Calculated properties

Task: estimate the PBEsol ΔSCF on r2SCAN+rVV10 geometries result for an F atom (bonded to W, and to Mg of the surface; one of 4 alike) of intact adsorbed WF6 on clean MgO(100) surface (surface coverage 0.71 nm⁻²) (remark: not checked against measurements; a bond of the surface opens; less sure, as electrons probably drifted into a level that the hole pulls down).
Answer: F 1s binding energy shift relative to F bonded to W in gas-phase WF$_{6}$ -2.87 eV

Task: estimate the r²SCAN result for an O atom (bonded to 2 In and 1 Ga; 3.02 Å from the defect) at an O vacancy holding one H (charge +1; as H on metal; the missing O was bonded to 1 Ga and 3 Zn; nearest metals Ga at 1.8 Å, Zn at 1.9 Å, Zn at 2.9 Å, Zn at 3.1 Å and Ga at 3.3 Å) in non-crystalline InGaZnO$_{4}$ formed by cooling at 3 kelvin per picosecond (remark: such values missed their lab check; a learned potential made the glass; includes a lasting rearrangement of the glass).
Answer: ¹⁷O quadrupolar coupling constant C_Q 4.34 MHz and quadrupole asymmetry parameter η 0.44

Task: estimate the r2SCAN+rVV10//rev-vdW-DF2 result for the reaction Ni(EtCp)2(g) + Si2H6(g) → NiSi2(s) + 2 cyclo[C(CCH2)CHCHCHCH](g) + 6 H2(g) (remark: this method missed its lab check, putting depositions too far uphill).
Answer: ZPE-uncorrected reaction energy (electronic energies only) 4.64 eV, reaction free energy at 200 °C with each gas at 1 bar 0.22 eV, reaction free energy at 300 °C with each gas at 1 bar -0.52 eV and reaction free energy at 400 °C with each gas at 1 bar -1.27 eV

Task: estimate the HSE result for bromine atom replacing tellurium in a free-standing GaTe monolayer (remark: such sites, shapes and spins missed their lab check).
Answer: M$_{tot}$ (spin only, q = +1) 0.0 Bohr magnetons, nearest-neighbor distance of the Br atom (to Ga) in the +1 charge state 2.71 Å, q$_{Bader}$(Br), charge state +1 -0.58 e, M$_{tot}$ (spin only, q = 0) 1 Bohr magnetons, nearest-neighbor distance of the Br atom (to Ga) in the 0 charge state 2.56 Å and q$_{Bader}$(Br), charge state 0 -0.58 e